First-principles data

La8IrGa3 (P6_3mc, #186); r²SCAN; (ρλ)_max (worst transport axis) 72.4 ×10⁻¹⁶ Ω m²
FrCdCl3 (Pm-3m); r2SCAN+rVV10 shifted to the HSE06 gap; static refractive index n(0) 1.82; electronic dielectric constant 3.33; optical constant n at 589 nm 1.86; V-number 31; photon energy at which the direct absorption coefficient reaches 1 μm⁻¹ 3.69 eV; calculated absorption onset energy minus bandgap 0.54 eV
Nb6VCu (I4/mmm, #139); r²SCAN; avg. Bader charge (Nb) 0.12 e; avg. Bader charge (V) 0.17 e; avg. Bader charge (Cu) -0.87 e
Ti5Nb2 (C2/c, #15); r²SCAN; volume-specific absorption cross-section σ_abs/V of a small sphere in H₂O (400–700 nm) 12 μm²/μm³; volume-specific absorption cross-section σ_abs/V of a small sphere in H₂O (700–1350 nm) 4.0 μm²/μm³